DFT results

Calculations on Sc5Zn3 in P4/mmm with DFT (r2SCAN) yield a calculated bandgap of 0.0 eV.
Calculations on Li4BiSc3S8 in R-3m with DFT (r2SCAN) yield a shortest Li–S distance of 2.59 Å, a shortest Sc–S distance of 2.60 Å and a shortest Bi–S distance of 2.74 Å.
With r2SCAN+SOC, we obtain for Co4PdIn5 in P4/mmm a palladium orbital moment m_orb for S ∥ a of 0.003 μB and a Pd orbital moment for magnetization along the c axis of -0.002 μB.
Calculations on ZnCo3O7 in R-3 with hybrid DFT (HSE06) yield a calculated bandgap of 2.3 eV.
With r2SCAN+rVV10 shifted to the HSE06 gap, we obtain for C16H18OS in P-1 a n(589 nm) at 45° from the a axis of 1.71, a n(589 nm) at 33° from c of 1.80 and a refractive index for 589 nm light polarised at an angle of 17° to the b-axis of 1.87.
Calculations on Ta2NiGe in P-1 with DFT (r2SCAN) yield a per-atom electron population of the occupied Ge(4p) states of 3.1 and a centre of gravity of the occupied Ge 4p states with respect to the Fermi energy of -4.02 eV.
Calculations on Sm3TiSb5 in P6_3/mcm with r2SCAN+rVV10 yield an elastic shear modulus of 38.2 GPa, a modulus of elasticity in tension of 97.5 GPa, a ν of 0.28, a calculated density of 7.92 g/cm³, a bulk modulus B of 72.8 GPa and a Ranganathan–Ostoja-Starzewski anisotropy index of 0.11.
With DFT (r2SCAN), we obtain for MnAu3Zn5 in P6_3/mcm a per-atom electron population of the occupied Mn(3d) states of 5.6, a centre of gravity of the occupied Mn 3d states with respect to the Fermi energy of -3.35 eV, a per-atom electron population of the occupied Au(5d) states of 9.8, a centre of gravity of the occupied Au 5d states with respect to the Fermi energy of -5.34 eV, a per-atom electron population of the occupied Zn(3d) states of 10 and a centre of gravity of the occupied Zn 3d states with respect to the Fermi energy of -7.88 eV.